First-principles data

* rutile platinum dioxide: PBEsol volume per atom 10.9 Å³ per atom